Simulation summary

HISS predicts that amorphous Ga$_2$O$_3$ containing an H_i defect (Fermi level at the conduction band minimum, against ½H2) (remark: a learned potential made the glass; the activation energy is too high, to judge by measurements) has a std. dev. over samples of the combined lowest formation energy and long-range migration barrier, charge +1 of 0.12 eV.
DD-PBE0 gives interstitial H in amorphous Ga-Zn oxide (Ga:Zn = 1:1) (Fermi level at the conduction band minimum, against ½H2) (remark: a learned potential made the glass; the activation energy is too high, to judge by measurements) a std. dev. over samples of the combined lowest formation energy and long-range migration barrier, charge +1 of 0.07 eV.
DD-PBE0 predicts that amorphous InGaZnO$_4$ containing an H_i defect (Fermi level at the conduction band minimum, against ½H2) (remark: a learned potential made the glass; the activation energy is too high, to judge by measurements) has a std. dev. over samples of the combined lowest formation energy and long-range migration barrier, charge +1 of 0.08 eV.